Q: What does r2SCAN give for KRu4O8 in I4/m?
A: The density is 6.17 g/cm³, the energy above competing phases is -5 meV/atom, the cohesive energy is 5.01 eV/atom and the states at Fermi level is 0.30 per eV per atom.

Q: What does r²SCAN+U give for CuCo₃O₄ in R3̄m?
A: The density is 5.75 g/cm³ and the energy above competing phases is 73 meV/atom.

Q: What does r2SCAN give for PdHf₂O₆ in Pbcn?
A: The density is 8.82 g/cm³, the energy above competing phases is 71 meV/atom and the cohesive energy is 6.38 eV/atom.

Q: What does r²SCAN+rVV10 give for Pb₅O₄ in P4/nmm?
A: The density is 9.64 g/cm³, the energy above competing phases is 13 meV/atom, the cohesive energy is 4.11 eV/atom and the states at Fermi level is 0.05 per eV per atom.